Computed values

Calculations on Na2SiSe3 (Cmc21) (+1% biaxial strain in the (001) plane) with DFT-PBEsol yield an electron band mass of 0.29 m_e.

With DFT-HSE06, we obtain for ferroelectric orthorhombic HfO2 (sheared by +3.38% between the [010] and [001] axes) a mean nearest-neighbor separation of 2.063 Å, a min. Hf–1NN distance of 2.023 Å and a largest Hf–ligand distance in the first coordination shell of 2.266 Å.

With rVV10, we obtain for Zr5SSe9 (P3m1, no. 156) (remark: doubtful: the gap is so narrow that the bands may be inverted) a hole effective mass (harmonic mean over directions) of 0.474 m_e.

In the lab, unstrained Fe3Al (D03, Fm-3m) shows an ordered moment of 1.46 μB (for Fe, Fe1 site). Calculations on D03 Fe3Al ((111)-plane biaxial strain: +2%) with DFT-r2SCAN yield an average DOS within approximately ±0.2 eV of the Fermi level of 0.794 states/eV per atom, a mean Fermi speed of 3.312 10⁵ m/s, a DOS spin polarization near EF of -58.03 % and a maximum local spin moment of 2.693 Bohr magnetons.

With DFT-HSE06, we obtain for Zr2AgAuHg4 (Amm2, no. 38) a calculated bandgap energy of 0.00 eV.

With DFT-PBEsol, we obtain for Hf3RhFe2Al3 (P-62m, no. 189) an average DOS within approximately ±0.2 eV of the Fermi level of 0.778 states/eV per atom, a VRH shear modulus G of 57.06 GPa, a VRH-averaged elastic modulus E of 153.3 GPa, a single-crystal elastic constant C11 of 234.2 GPa, a single-crystal elastic constant C12 of 114.8 GPa and a single-crystal elastic constant C13 of 147.0 GPa.

With PBEsol+SOC, we obtain for HfTiBr6 (Fm-3m) (remark: not the ground state) a total magnetic moment per atom of 0.25 μB per atom.

Calculations on Mg2Be2Zn3S7 (Cm, no. 8) with GW (G0W0@r²SCAN) yield a calculated bandgap energy of 4.55 eV.

With M06-SX, we obtain for Ag3NO3Se (R3c, no. 161) (+1.5% uniaxial strain parallel to [1-100]) a calculated bandgap energy of 2.17 eV.

Calculations on Pb3Sn2Se5 (I4/mmm, no. 139) ((001)-plane biaxial strain: +1%) with MACE-MPA-0 (machine-learned potential) yield an energy difference ΔE with respect to the unstrained lattice of 1.965 meV atom⁻¹ and a direction-averaged in-plane stress σip (positive for tension) of 1.046 GPa.

Calculations on Ti4Nb4Mo4CoCu3 (P-43m, no. 215) with MACE-MPA-0 (machine-learned potential) yield an enthalpy of formation of -0.06 eV/atom.

Calculations on HfZr2Pt2NiAl3 (Ima2, no. 46) with DFT-PBEsol yield an enthalpy of formation of -0.92 eV/atom.

Calculations on Na2InAlSe4 (I-4) with DFT-PBEsol yield a Debye temperature from elastic wave velocities of 159.0 K.

With PET-OMAD-S (machine-learned potential), we obtain for In4NPAs2 (P3m1, no. 156) (remark: without LO-TO splitting) a highest-frequency Γ mode without LO–TO splitting of 496 cm-1.

Calculations on FeF4 (I-42m) with r²SCAN+D3(BJ) yield a maximum local spin moment of 3.089 Bohr magnetons.

Calculations on Hf3NiC (Cmcm) with DFT-r2SCAN yield a density of 12.56 g cm⁻³, a mean nearest-neighbor separation of 2.348 Å, a unit-cell edge length a of 3.282 Å, a lattice parameter b of 11.13 Å, a lattice parameter c of 8.774 Å and an average C-site bond length (6 nearest neighbors) of 2.285 Å.

Calculations on Nb3Mo13 (Amm2, no. 38) with PET-MAD-S 1.6 (machine-learned potential) yield an enthalpy of formation of -0.05 eV/atom.

Calculations on Li2InBiCl6 (R-3, no. 148) with DFT-HSE06 yield a calculated direct band gap of 3.795 eV.

With DFT-HSE06, we obtain for Cs4RbKP2 (P-62m, no. 189) a density of 3.440 g cm⁻³, a mean nearest-neighbor separation of 3.590 Å, a unit-cell edge length a of 10.29 Å, a lattice parameter c of 11.33 Å and an average P-site bond length (11 nearest neighbors) of 3.760 Å.

Calculations on B5AlN4P2 (R3, no. 146) ((0001)-plane biaxial strain: +0.5%) with DFT-PBEsol yield a volume of 8.8 Å³ per atom.

Calculations on Al3GaPAs3 (Cm, no. 8) with DFT-HSE06 yield a calculated direct band gap of 2.409 eV.

With BEEF-vdW, we obtain for TiRu2Ni (P4/mmm, no. 123) an average DOS within approximately ±0.2 eV of the Fermi level of 1.034 states/eV per atom, a mean Fermi speed of 3.777 10⁵ m/s, a VRH shear modulus G of 99.45 GPa, a VRH-averaged elastic modulus E of 259.5 GPa, a single-crystal elastic constant C11 of 320.5 GPa and a single-crystal elastic constant C12 of 161.2 GPa.

Calculations on InSnBi (Pnma, no. 62) with TM yield an average DOS within approximately ±0.4 eV of the Fermi level of 0.542 states/eV per atom.

With MACE-MPA-0 (machine-learned potential), we obtain for VMnCoNi (Pmmm, no. 47) (remark: without LO-TO splitting) a highest-frequency Γ mode without LO–TO splitting of 277 cm-1.